Calculated properties

* Ti$_4$TaNb$_2$Al$_9$ (Pmmm, No. 47), (010) biaxial strain, ε = +2%: DFT (LDA) mean atomic volume 16.0 Å³ per atom